Calculated properties

At the r²SCAN level, IrZnIn2 [P63/mmc] shows a rigidity modulus of 47 GPa and a tensile modulus of 125 GPa.